DFT results

Task: estimate the r2SCAN+U result for NiCeTeO6 [P42nm].
Answer: bulk modulus 155 GPa

Task: estimate the r2SCAN+rVV10 result for Bi3SrBa [Pnna].
Answer: bulk modulus 35 GPa